{"formula": "ordered GaAs₀.₂Sb₀.₈", "sg": "R3m", "case": "(101̄0) in-plane biaxial strain of +2%, no out-of-plane cell relaxation", "xc": "DFT (PBE)", "density of states within about 0.2 eV of the Fermi level [states/eV per atom]": 0.026}